Within ωB97X-D3(BJ), gaseous WF5(OSiMe3)⁺ (doublet, cation of: pentafluoro(trimethylsiloxo)tungsten) is found to have a Hirshfeld spin population on the trimethylsiloxo ligand of 0.99.